## CsAu4Sb2 in I4/mmm, No. 139
r2SCAN+rVV10 results
total magnetic moment per atom: 0.00 Bohr magnetons per atom